| formula | space group | case | functional | remark | result |
|---|---|---|---|---|---|
| SiHCl3* dissociation into SiCl3* and H* on Si-terminated Mo3Si(110) with 11.8 preadsorbed N atoms per nm² | - | surface cell area 1.35 nm² | r2SCAN+rVV10//rev-vdW-DF2 | the same calculation in rev-vdW-DF2 missed its lab check on clean surfaces' barriers; the surface itself rearranges; the layer rearranges into a lower form than its reference; the layer has a lower arrangement that the search missed; counts from the reactant's rearranged layer; may include a further rebuilding of the surface | barrier height from the adsorbed reactant to the transition state 0.57 eV |
| a free-standing (-111) film of 6 cation layers cut from monoclinic (P21/c) Hf0.5Zr0.5O2 | - | Hf and Zr in alternate planes, 2×1 cell, bare, doped with 1 Si for Hf per 88 Å² cell, dopants in the outermost cation layer | LDA on r2SCAN+rVV10 geometries | the same calculation in r2SCAN+rVV10 missed its lab check | dopant segregation energy referenced to the film's central layers (negative when segregation is favoured) -1.296 eV per Si |
| GaSb (F-43m) at 6.25% Ge occupancy of the Sb site (1.1×10²¹ Ge atoms per cm³) | - | periodic dopant array, charge state q = 0, cell fixed to the undoped r2SCAN+rVV10 lattice, no SOC | TASK on r2SCAN geometries | not checked against measurements | VBM position above E_F in the charged, jellium-compensated undoped cell with the same hole count 0.413 eV |
| alpha-Al2O3 | R-3c | interstitial Ni, net spin 1 μB at charge -1 and 0 μB at charge -2 | hybrid DFT (HSE06) | one charge is never the lowest (negative U); one vibration describes it poorly; such values missed their lab check | S_HR in charge state -1, from the geometry of charge state -2 50; effective phonon energy ħΩ in charge state -1, along the -1/-2 configuration coordinate 31 meV; effective phonon energy ħΩ in charge state -2, along the -1/-2 configuration coordinate 54 meV; emission linewidth at 0 K for hole capture by the -2 charge state 0.61 eV |
| wurtzite AlN | - | substitutional hafnium impurity at the aluminum site complexed with a substitutional oxygen impurity at the nitrogen site, defect charge -2, C1 point symmetry | DFT (r2SCAN) | - | smallest bond length r(O–Al) at the defect centre (72-site cell, one-point Brillouin-zone sampling) 1.782 Å; net integrated spin magnetization 0 μB |
| protolytic cleavage of a ligand from InCl3 by HN(CH3)2 yielding In(N(CH3)2)Cl2 and HCl in the gas phase | - | - | r2SCAN-D4//ωB97X-D3(BJ) | - | ΔH_rxn at 298 K 87.2 kJ/mol |
| HfO2 | Pca21, no. 29 | substitutional strontium impurity at the hafnium site complexed with a substitutional yttrium impurity at the hafnium site, charge 0, spin 1/2, about C1 symmetry, nucleus: Hf with 7 O at 2.06 to 2.27 Å, 2.1 Å from the atom with the most spin | r2SCAN on HSE06 geometries | a lower, rearranged state exists; the electron may be partly the host's own; the isotropic part lacks core polarization | isotropic hyperfine coupling constant of ¹⁷⁷Hf -19.1 MHz; axial part (A∥ − A_iso)/2 of the ¹⁷⁷Hf hyperfine tensor -0.64 MHz |
| MoP | P-6m2, no. 187 | substitutional platinum impurity at the molybdenum site | RPBE on r2SCAN geometries | not checked against measurements | defect formation energy of dissolved Pt, chemical potentials fixed by bulk Pt and bulk Mo 2.01 eV |
| 4H-SiC | - | carbon antisite on the silicon site complexed with a substitutional vanadium impurity at the silicon site, 4H polytype, charge +1, Cs symmetry, local vibrational mode: the 3rd highest of 6 found about its light atoms, in a phonon gap | DFT (r2SCAN) | its lab check passed, but had no case like this; the defect has a further local mode, which wasn't calculated | harmonic vibrational frequency 697 1/cm; harmonic frequency with ¹³C substituted for ¹²C at the defect C atom 695 1/cm; harmonic frequency with one ¹²C atom 1.68 Å from the defect's C replaced by ¹³C 693 1/cm |
| PtAl2 | Fm-3m, no. 225 | C1 (fluorite) structure, hydrostatic pressure held at 4 GPa, pulled along [100] with the remaining stresses relaxed to that hydrostatic state, stress and strain zeroed after pressurization | DFT (r2SCAN) | not checked against measurements; in r2SCAN an instability sets in before the peak | tensile σ_ideal (first true-stress peak) 43.2 GPa; engineering tensile strain at peak stress 55 % |
| IrAl | Pm-3m | Sb migration by the vacancy mechanism, on Ir's site, paired with a vacancy of Ir | optB86b-vdW on r2SCAN geometries | not checked against measurements; may not be converged with the cell's size | E_b(solute–vacancy), with E_b > 0 for attraction 0.27 eV |
| reaction 2 CoCp(CO)2(g) + 9 AlH3(N(CH3)3)(g) → Co2Al9(s) + 9 N(CH3)3(g) + 2 CH3CHCH2(g) + 2 C2H4(g) + 4 CO(g) + 17/2 H2(g) | - | - | optB88-vdW//rev-vdW-DF2 | this method missed its lab check, putting depositions too far uphill | E_elec(products) − E_elec(reactants) -0.20 eV; thermodynamic driving force as ΔG of reaction at 200 °C, each gas at 1 bar -9.17 eV; thermodynamic driving force as ΔG of reaction at 300 °C, each gas at 1 bar -11.03 eV; thermodynamic driving force as ΔG of reaction at 400 °C, each gas at 1 bar -12.90 eV |